Simulation summary

With PBEsol, we obtain for the band of the symmetric Mo-O stretch of O bonded to In and Mo (one mode per cell) at the reacting site after the step MoO2Cl2 → MoO2Cl* + Cl* on clean InAs(110) slab (cell area 1.6 nm²) (remark: the product may have lower forms) a bond length averaged over the stretching bonds of 1.724 Å. With r²SCAN on HSE06 geometries, we obtain for a Sc_{Al}-V_{Al} pair in wurtzite aluminum nitride (charge -1, spin 1, about Cs symmetry, nucleus: Sc with 5 N at 1.96 to 2.73 Å, part of the defect, 4.32 Å from the atom with the most spin) (remark: not checked against measurements) a scandium-45 quadrupole coupling constant (QCC) of -29.0 MHz. Calculations on Br-substituted cubic ZnS (F-43m) ([Br] = 4.0×10²⁰ cm⁻³, 1.56% of S sites) (periodic charge-neutral doping, pristine r2SCAN lattice constants, SOC not included) with r²SCAN (remark: not checked against measurements) yield an εF − εc for rigid undoped-host bands at matched electron concentration of 0.732 eV and a Fermi-level density of states N(EF) for the same number of electrons in rigid host bands of 1.1e+21 per eV per cm³. Calculations on the attack of aqueous HF₂⁻, accompanied by NH₄⁺, that breaks the Ge–Ge bond of the Ge cluster model GeH(GeH₃)₂-GeH₃ (extra explicit H2O: 3, etchant: 1 mol/L, preassociated, pathway: direct, no adduct) with LC-ωPBE-D3(BJ)/SMD//B3LYP-D4 (remark: this method missed its lab check; the change with temperature is unreliable; rough, as its top isn't a saddle; ωB97M-V's barriers for Ge and SiGe are far above those from measured etch rates) yield a log10 of the Eyring rate constant per bond (s⁻¹) at 80 °C and 1 M preassociated etchant of -14.3. With PBEsol, we obtain for TiO₂ (anatase, 16 f.u.) with Ti partially replaced by 1 In and 1 Sb (lowest-energy configuration found, zero stress, space group P1) (remark: not checked against measurements) an ω_min of the optical phonons at Γ (48-atom cell, nonanalytic term excluded) of 57 cm-1 and a maximum zone-center optical frequency ω_max for the 48-atom cell excluding LO-TO splitting of 823 cm-1. Calculations on an ordered monolayer of the carboxylic acid C7H6O2 (R-COOH → RCOO* + ½ H2, R = phenyl) on bare ZrN(100) (4.77 molecules per nm², 2 per cell) with BEEF-vdW on rev-vdW-DF2 geometries (remark: not checked against measurements) yield a ΔE_rxn per molecule (vs uncoated surface + gas, negative if favourable) of -3.08 eV and a work function of the surface without the monolayer of 2.71 eV. Calculations on Si–O bond cleavage in the low-k organosilicate cluster model Si(OSiH₃)₂(CH₃)–OSiH₃ by HF₂⁻ with NH₄⁺ in aqueous solution (associative route in 1 M pre-associated etchant with 3 extra explicit solvent waters) with ωB97M-V/C-PCM//B3LYP-D4 (remark: this method missed its lab check) yield a log10 of the Eyring rate constant per bond (s⁻¹) at 25 °C and 1 M preassociated etchant of 1.1. With rev-vdW-DF2, we obtain for the reaction Hf(NH3)Br* → Hf(NH2)Br* + H* on Hf/N-terminated HfN(100) (remark: the barrier may be too low, as DFT didn't follow the whole path) a breaking N-H bond distance at the TS of 1.28 Å, a transition-state imaginary-mode wavenumber with immobile slab atoms, sign dropped of 1178 cm-1, a net adsorbate charge at the transition state from Bader analysis of -0.13 e and a ZPE(TS) − ZPE(reactant state) of -0.18 eV. With PBEsol on rescaled r²SCAN geometries, we obtain for a single O atom inserted into amorphous Ru₅₀Ti₅₀ (energetically most favourable site in one cell, with titanium neighbours 1.92, 1.98, 2.06 and 2.09 Å away, ZPVE omitted) (remark: not checked against measurements; a learned potential made the glass) a ΔE_sol per atom from triplet O₂(g) at the lowest-energy site of -4.04 eV. With HSE06, we obtain for the Pd_{Si} defect in zinc-blende Si₀.₅Ge₀.₅ in F4̄3m, cubic (an ordered alloy, charge +1, spin 1/2, about C3v symmetry, nucleus: Ge with 3 Si at 2.39 to 2.42 Å and 1 Pd at 2.45 Å, 4.06 Å from the atom with the most spin, mean of 3 alike) (remark: sensitive to the k-mesh; rough, as it's sensitive to the k-mesh; the isotropic part lacks core polarization) a smallest-magnitude principal value of the ⁷³Ge hyperfine tensor of -2.31 MHz, an intermediate-magnitude principal value of the ⁷³Ge hyperfine tensor of -2.81 MHz and a largest-magnitude principal value of the ⁷³Ge hyperfine tensor of -7.86 MHz. Calculations on Sb_6/1T-PtSe₂ (monolayer) (without surface reaction) with rev-vdW-DF2 (remark: the same calculation in r2SCAN+rVV10 missed its lab check; the flat form isn't level) yield an energy difference between heaped or upright and flat-lying structures (former minus latter) of -1.55 eV. Calculations on the Ni_{Hf} defect in zircon-type hafnium silicate (total magnetic moment 2 μB for q = -2 and 1 μB for q = -3) with HSE06 yield a generalised configuration coordinate offset ΔQ between the -2 and -3 charge states of 2.99 amu^½ Å and a peak atomic displacement for the -2/-3 charge-state pair of 0.32 Å. With r²SCAN, we obtain for a triply Ge-backbonded Ge dangling-bond defect with additional H close to where GeO₂ meets the (001) face of germanium (Ge side of interface 1, d = 0.8 Å) (remark: one site in one model; a lower structure may be missing; not checked against measurements) a binding energy (positive = bound) relative to interstitial H located 6.3 Å into the Ge, with the Fermi level at the Ge valence band maximum of 1.95 eV, an energy required to move the bound H to an interstitial site 6.3 Å into the Ge when the Fermi level lies at mid-gap of Ge of 1.95 eV and a binding energy with respect to the hydrogen interstitial 6.3 Å deep in the germanium (positive when bound) for a Fermi level at the germanium conduction band edge of 1.75 eV. With RPBE//rev-vdW-DF2, we obtain for the reaction cyclo[CH(CH2CH3)CH2CH2CH2CH2]* → cyclo[C(CH2CH3)CH2CH2CH2CH2]* + H* on Al-terminated NiAl(100) (remark: not checked against measurements) a ΔEr (each adsorbed species calculated separately) of -0.01 eV. Calculations on an O atom (neighbours Zn at 1.90 Å (which has 5 O), Zn at 1.90 Å (4 O), Zn at 1.94 Å (4 O)) in a-In–Ga–Zn–O with cation ratio In:Ga:Zn = 1:1:4 (melt-quench model no. 5, without defects, 1 eV smearing, energy calibration from the experimental ZnO peak position) with r²SCAN with half a core hole (remark: not checked against measurements; a learned potential made the glass) yield an O K-edge absorption intensity at the top of peak 1 of 2 (as a cross section) of 1.14 Mb and an O K-edge XAS intensity at the top of peak 2 of 2 (as a cross section) of 0.57 Mb. With r²SCAN, we obtain for the C_{O} defect in hexagonal lanthana in P3̄m1, trigonal (spin-polarized, total moment 1 μB at charge state +3 and 2 μB at charge state +2, not the lowest-energy structure but a metastable one at charge state +2) (remark: one charge is never the lowest (negative U); the host also self-traps holes; such energies were too low in their lab check) a classical (Franck-Condon) emission energy for radiative hole capture at charge +2 of 2.23 eV. Calculations on an O atom (bonded to 1 In and 3 Zn; 3.02 Å from the defect) at an O vacancy holding one H (charge +1; as H on metal; the missing O was bonded to 1 In and 3 Zn; nearest metals Zn at 2.0 Å, Zn at 2.2 Å, In at 2.6 Å, Zn at 2.7 Å and Zn at 3.2 Å) in amorphous In-Zn-O with In:Zn = 1:5 with LAK on r²SCAN geometries (remark: such values missed their lab check; a learned potential made the glass) yield an oxygen-17 quadrupolar coupling C_Q of -1.24 MHz. Calculations on polar orthorhombic (Pca21) ZrO2 with Ga on 6.25% of the cation sites and compensating vacancies on 1.56% of the O sites (clamped to the polar phase's (001) plane at -2% biaxial strain, in its own lowest orientation, one quasi-random Zr30Ga2O63 cell) with HSE06 on r²SCAN+rVV10 geometries (remark: not checked against measurements) yield a highest occupied electronic level measured from that of the polar Pca2_1 film, with energies lined up at the anions of -0.08 eV and a conduction band minimum relative to that of the polar Pca21 film (aligned at the anions) of -0.19 eV. Calculations on InF₃ + SiH(CH₃)₃ → InHF₂ + SiF(CH₃)₃ (gas-phase ligand exchange) with ωB97M-V//ωB97X-D3(BJ) (remark: not checked against measurements) yield an enthalpy change from reactants to products at 298 K of -142.2 kJ mol⁻¹, a ΔG of reaction at 100 °C and 1 bar of -143.8 kJ mol⁻¹, a ΔG of reaction at 200 °C and 1 bar of -144.6 kJ mol⁻¹, a ΔG of reaction at 300 °C and 1 bar of -145.4 kJ mol⁻¹ and a ΔG of reaction at 400 °C and 1 bar of -146.2 kJ mol⁻¹. With r²SCAN+rVV10, we obtain for the ligand transfer Cl* + Al(CH3)3 → CH3* + AlCl(CH3)2, which hands CH3 to a top Co atom (originally bonded to 5 Cl) on (101̄4)-oriented CoCl₂ surface (1.49 nm² surface cell) a d_C-Co (new bond, product) of 1.99 Å. Calculations on SOCl₂ adsorbate on a bare m-HfO₂(1̄11) slab (molecular adsorbate, areal density 0.76 nm⁻²) with r²SCAN+rVV10 (remark: partly dissociated, with a bond stretched by over 18%; at best metastable, as a reacted form is lower in r2SCAN+rVV10) yield a total Bader charge summed over the adsorbate atoms, net of nuclear charge of -0.12 e and a ΔE_vac on adsorption of 0.24 eV. With G0W0@ωB97X-D3(BJ)//ωB97X-D3(BJ), we obtain for gaseous Mo(CO)3(CNMe) (name: tricarbonyl(methyl isocyanide)molybdenum) (remark: not checked against measurements) an ionisation energy of occupied level 1, counted from the highest, degenerate levels grouped of 7.3 eV, an ionisation energy of occupied level 2, counted from the highest, degenerate levels grouped of 7.4 eV, an ionisation energy of occupied level 3, counted from the highest, degenerate levels grouped of 12.9 eV, an ionisation energy of occupied level 4, counted from the highest, degenerate levels grouped of 13.1 eV, an ionisation energy of occupied level 5, counted from the highest, degenerate levels grouped of 13.6 eV and an ionisation energy of occupied level 6, counted from the highest, degenerate levels grouped of 14.0 eV. With HSE06, we obtain for Re on Ti's site in tetragonal SrTiO3 in I4/mcm (net spin 1 μB at charge +2 and 2 μB at charge +1) (remark: depends on the cell's size; may include a distortion of the host itself) a trap level Et − Ev (2+/+) of 2.33 eV and a trap depth Ec − Et (2+/+) of 1.02 eV. With DD-PBE0 on HSE06 geometries, we obtain for a Li_{Ga}-P_{N} pair in wurtzite gallium nitride (charge -1, spin 1/2, about C3v symmetry, nucleus: Ga with 4 N at 1.90 to 1.97 Å and 1 Li at 2.69 Å, 4.7 Å from the atom with the most spin, mean of 3 alike) (remark: the isotropic part lacks core polarization) an A_iso(⁶⁹Ga) of -0.47 MHz and a ⁶⁹Ga anisotropic hyperfine parameter b (A∥ = a + 2b) of 3.28 MHz.